Ta4CN in P-3m1, #164, B_C, on 1 of 4 sublattice sites
functional: MACE-MPA-0 (machine-learned potential)
ΔE_sub: 0.92 eV